Simulation summary

Q: What does HSE06 give for a pair made of silicon at the aluminum position and hafnium at the aluminum position in AlN (charge +1, spin 1/2, about C1 symmetry, nucleus: Al with 4 N at 1.87 to 1.90 Å, 3.03 Å from the atom with the most spin) (remark: sensitive to the k-mesh; the isotropic part lacks core polarization)?
A: The ²⁷Al Fermi contact coupling A_iso is 38.1 MHz and the axial part b of the aluminum-27 hyperfine interaction (A∥ = A_iso + 2b) is -0.34 MHz.